[r2SCAN+rVV10 on rescaled rev-vdW-DF2 geometries] subsurface H interstitial at the Rh(211) stepped surface, weakest-bound H at 15.5 atoms/nm² (11/cell), most stable site at 2.15–4.3 Å depth, others still adsorbed (remark: the same calculation in rev-vdW-DF2 missed its lab check on pure metals; the slab may have a lower magnetic state): relative energy vs. surface H = 0.68 eV
[rev-vdW-DF2] subsurface interstitial H under the Mo(111) surface, 1.9 H atoms/nm², most stable site 2.15 to 4.3 Å deep (remark: this method missed its lab check on pure metals): relative energy vs. surface H = 1.08 eV
[RPBE on rescaled rev-vdW-DF2 geometries] interstitial H atom in the subsurface layers of the Si/Ti-terminated Ti5Si3(0001) slab, weakest-bound of 5 H_ads per cell (10.4 nm⁻²) taken to its lowest-energy H_sub site ≤ 2.15 Å deep, the rest remaining H_ads (remark: the same calculation in rev-vdW-DF2 missed its lab check on pure metals): relative energy vs. surface H = -0.36 eV